DFT results

rev-vdW-DF2 gives solid Gd(C5Me5)2(C6H8N) (C6H8N has SMILES Cc1ccc(C)[n-]1) (P21/c molecular solid, 4 f.u. in each primitive cell, hypothetical packing borrowed from the analogous yttrium compound) a mean bond length ⟨d(Gd–N)⟩ of 2.319 Å, a mean bond length ⟨d(Gd–C)⟩ of 2.683 Å, a minimum intermolecular C–H distance of 2.51 Å, a min. intermol. H-H dist. of 2.15 Å and a min. intermol. C-C dist. of 3.42 Å.